Calculations on monoclinic C4H8BF4LiO [No. 14] with r²SCAN+rVV10 yield an in-plane me* of 1.2 m0, a density of states effective mass for electrons of 1.4 m0, a Nc at 300 K of 3.9e+19 cm^-3, an energy offset of the second conduction band from the first of 0.50 eV, a mh* of 21 m0 and an effective mass of holes within the layers of 15 m0.
Calculations on orthorhombic NaAu2PSe4 [No. 23] with r²SCAN+rVV10 yield an in-plane me* of 1.1 m0, a density of states effective mass for electrons of 1.1 m0, a Nc at 300 K of 3e+19 cm^-3, an energy offset of the second conduction band from the first of 1.34 eV, a mh* of 0.60 m0 and an effective mass of holes within the layers of 0.65 m0.
With r²SCAN+rVV10, we obtain for triclinic CdBrCl2 [No. 2] an in-plane me* of 0.98 m0, a density of states effective mass for electrons of 1.9 m0, a Nc at 300 K of 6.8e+19 cm^-3, an energy offset of the second conduction band from the first of 2.10 eV, a mh* of 3.2 m0 and an effective mass of holes within the layers of 2.2 m0.
Calculations on YVSe4 [P-1] with r²SCAN+rVV10 yield an in-plane me* of 1.5 m0, a density of states effective mass for electrons of 3.8 m0, a Nc at 300 K of 1.9e+20 cm^-3, an energy offset of the second conduction band from the first of 0.25 eV, a mh* of 1.7 m0 and an effective mass of holes within the layers of 1.6 m0.
With r²SCAN+rVV10, we obtain for monoclinic LaSbO3 [No. 11] an in-plane me* of 0.95 m0, a density of states effective mass for electrons of 1.7 m0, a Nc at 300 K of 5.4e+19 cm^-3, an energy offset of the second conduction band from the first of 1.42 eV, a mh* of 1.0 m0 and an effective mass of holes within the layers of 0.69 m0.
With r²SCAN+rVV10, we obtain for monoclinic C8H8CdN4S2 [No. 15] an in-plane me* of 1.2 m0, a density of states effective mass for electrons of 1.6 m0, a Nc at 300 K of 5.1e+19 cm^-3, an energy offset of the second conduction band from the first of 0.11 eV, a mh* of 3.0 m0 and an effective mass of holes within the layers of 2.2 m0.
Calculations on orthorhombic TlHBr [No. 71] with r²SCAN+rVV10 yield an in-plane me* of 0.34 m0, a density of states effective mass for electrons of 1.1 m0, a Nc at 300 K of 2.8e+19 cm^-3, an energy offset of the second conduction band from the first of 0.58 eV, a mh* of 0.73 m0 and an effective mass of holes within the layers of 0.49 m0.
With r²SCAN+U+rVV10, we obtain for monoclinic NiRe2O8 [No. 12] an in-plane me* of 3.2 m0, a density of states effective mass for electrons of 5.7 m0, a Nc at 300 K of 3.4e+20 cm^-3, an energy difference from the first conduction band to the next with the same spin of 0.23 eV, a spin splitting between the conduction band edges of 0.16 eV and a mh* of 3.1 m0.
Calculations on monoclinic Bi4SnS7 [No. 11] with r²SCAN+rVV10 yield an in-plane me* of 0.28 m0, a density of states effective mass for electrons of 0.81 m0, a Nc at 300 K of 1.8e+19 cm^-3, an energy offset of the second conduction band from the first of 0.27 eV, a mh* of 0.69 m0 and an effective mass of holes within the layers of 0.63 m0.
Calculations on monoclinic P2O3 [No. 4] with r²SCAN+rVV10 yield an in-plane me* of 1.4 m0, a density of states effective mass for electrons of 3.1 m0, a Nc at 300 K of 1.4e+20 cm^-3, an energy offset of the second conduction band from the first of 0.20 eV, a mh* of 0.98 m0 and an effective mass of holes within the layers of 0.79 m0.
With r²SCAN+rVV10, we obtain for monoclinic C8H6FKO3 [No. 14] an in-plane me* of 2.2 m0, a density of states effective mass for electrons of 2.8 m0, a Nc at 300 K of 1.2e+20 cm^-3, an energy offset of the second conduction band from the first of 0.13 eV, a mh* of 14 m0 and an effective mass of holes within the layers of 9.1 m0.
Calculations on triclinic C12H24Ba2Cl2N4NiO18 [No. 2] with r²SCAN+U+rVV10 yield an in-plane me* of 49 m0, a density of states effective mass for electrons of 11 m0, a Nc at 300 K of 8.9e+20 cm^-3, an energy difference from the first conduction band to the next with the same spin of 0.04 eV, a spin splitting between the conduction band edges of 0.02 eV and a mh* of 19 m0.
Calculations on Fe7Sb10O18Br8 [P-1] with r²SCAN+U+rVV10 yield an in-plane me* of 1.4 m0, a density of states effective mass for electrons of 2.8 m0, a Nc at 300 K of 1.2e+20 cm^-3, an energy difference from the first conduction band to the next with the same spin of 0.41 eV, a spin splitting between the conduction band edges of 0.01 eV and a mh* of 24 m0.
Calculations on monoclinic CuSe2Cl [No. 14] with r²SCAN+rVV10 yield an in-plane me* of 0.94 m0, a density of states effective mass for electrons of 0.95 m0, a Nc at 300 K of 2.3e+19 cm^-3, an energy offset of the second conduction band from the first of 0.23 eV, a mh* of 1.7 m0 and an effective mass of holes within the layers of 1.1 m0.
Calculations on monoclinic LiAgFeBr5 [No. 15] with r²SCAN+U+rVV10 yield an in-plane me* of 38 m0, a density of states effective mass for electrons of 20 m0, a Nc at 300 K of 2.3e+21 cm^-3, an energy difference from the first conduction band to the next with the same spin of 0.00 eV, a mh* of 4.0 m0 and an effective mass of holes within the layers of 5.3 m0.
With r²SCAN+U+rVV10, we obtain for triclinic Pb2WF8 [No. 2] an in-plane me* of 43 m0, a density of states effective mass for electrons of 20 m0, a Nc at 300 K of 2.2e+21 cm^-3, an energy difference from the first conduction band to the next with the same spin of 0.96 eV, a mh* of 28 m0 and an effective mass of holes within the layers of 31 m0.